formula & symmetry & case & functional & remark & vertical emission energy for radiative electron capture at charge state +1 [eV] \\
\hline
monoclinic HfO2 & P21/c & Al on Hf's site, net spin 2 μB at charge +1 and 1 μB at charge 0 & hybrid DFT (HSE06) & the same atoms are lower as another defect; such energies were too low in their lab check & 4.06 \\